transition-state theory on optB88-vdW//r²SCAN+rVV10 gives the reaction 2 PC4H10O3* → PC4H10O2* + PC4H9O3* + HO* at a full inhibitor layer of butylphosphonic acid (bound by BuPO3H2 → PC4H10O3* + ½ H2; 5.6 per nm²) on pristine TiN(100) (1.78 nm² supercell) (remark: r2SCAN+rVV10 missed its lab check on layers' densities and losses; other bonds change too; the products may lie far above their lowest places; with estimated vibrations) a log10 kr (reverse reaction, kr in s⁻¹) at 250 °C of 11.8.
transition-state theory on optB88-vdW//r²SCAN+rVV10 gives the reaction Ru(acac)3 → C15H20O6Ru* + H* (by C-H scission; Ru(acac)3 = tris(acetylacetonato)ruthenium) on bare (0001) face of ruthenium (in-plane cell area 1.57 nm², pressure of the gas 10 Pa) (remark: r2SCAN+rVV10 missed its lab check on sticking probabilities) a log10 kr (reverse reaction, kr in s⁻¹) at 250 °C of 5.6 and a lg of the reactive collision probability at the surface at 250 °C of 0.0.